1. Nb_Ta defect 3.3 Å beneath the Si-terminated (10-12) surface of TaSi2: rev-vdW-DF2 z(Nb) − z(top atoms of clean surface) -3.30 angstrom, off-center displacement of Nb 0.00 angstrom, r(Nb–nearest Si) 2.60 angstrom, r(Nb–nearest Ta) 3.22 angstrom, AIM atomic charge q_Nb 0.79 e, maximum displacement of the host atoms 0.01 angstrom